Calculated properties

formula	space group	functional	result
CuPO3F·2H2O	P21/c	r2SCAN+rVV10	hole density of states mass 8.6 m_e; effective density of valence states at 300 K 6.4e+20 per cm³; distance to the next valence band of its spin 0.00 eV
ReTcS4	P-1	r2SCAN+rVV10	hole density of states mass 2.1 m_e; effective density of valence states at 300 K 7.5e+19 per cm³; distance to the next valence band 0.24 eV
ordered FeTe₀.₇₅Se₀.₂₅	P1	r2SCAN+rVV10	hole density of states mass 7.3 m_e; effective density of valence states at 300 K 4.9e+20 per cm³; distance to the next valence band of its spin 0.06 eV
C14H15O22S4Sc3	P-1	r2SCAN+rVV10	hole density of states mass 7.4 m_e; effective density of valence states at 300 K 5.1e+20 per cm³; distance to the next valence band 0.13 eV
Tm₂Te₅O₁₃	P-1	r2SCAN+rVV10	hole density of states mass 3.5 m_e; effective density of valence states at 300 K 1.7e+20 per cm³; distance to the next valence band 0.10 eV
Sr₂PbI₆	C2/m	r2SCAN+rVV10	hole density of states mass 2.3 m_e; effective density of valence states at 300 K 8.7e+19 per cm³; distance to the next valence band 0.32 eV
CdCoCl₄	C2/m	r2SCAN+U+rVV10	hole density of states mass 4.8 m_e; effective density of valence states at 300 K 2.7e+20 per cm³; distance to the next valence band of its spin 0.00 eV
C₉H₁₀N₃O₉Sm	P-1	r2SCAN+rVV10	hole density of states mass 10 m_e; effective density of valence states at 300 K 7.9e+20 per cm³; distance to the next valence band 0.04 eV
CuClF₄	P2/c	r2SCAN+rVV10	hole density of states mass 27 m_e; effective density of valence states at 300 K 3.5e+21 per cm³; distance to the next valence band of its spin 0.00 eV
iridium(IV) fluoride	P2₁/c	r2SCAN+rVV10	hole density of states mass 20 m_e; effective density of valence states at 300 K 2.3e+21 per cm³; distance to the next valence band of its spin 0.00 eV
YSCl	Pmmn	r2SCAN+rVV10	hole density of states mass 2.0 m_e; effective density of valence states at 300 K 7.2e+19 per cm³; distance to the next valence band 0.02 eV
TiTeSe₄	C2/m	r2SCAN+rVV10	hole density of states mass 0.23 m_e; effective density of valence states at 300 K 2.7e+18 per cm³; distance to the next valence band 0.72 eV
C₁₄H₈AgN₅	C2/c	r2SCAN+rVV10	hole density of states mass 8.7 m_e; effective density of valence states at 300 K 6.4e+20 per cm³; distance to the next valence band 0.00 eV
MgGeS₃	P2₁/c	r2SCAN+rVV10	hole density of states mass 2.2 m_e; effective density of valence states at 300 K 8.2e+19 per cm³; distance to the next valence band 0.18 eV
Na₂C₆O₄Br₂·4H₂O	P-1	r2SCAN+rVV10	hole density of states mass 7.8 m_e; effective density of valence states at 300 K 5.4e+20 per cm³; distance to the next valence band 0.02 eV
ZrGeSe₃S	Cmc2₁	r2SCAN+rVV10	hole density of states mass 0.67 m_e; effective density of valence states at 300 K 1.4e+19 per cm³; distance to the next valence band 0.53 eV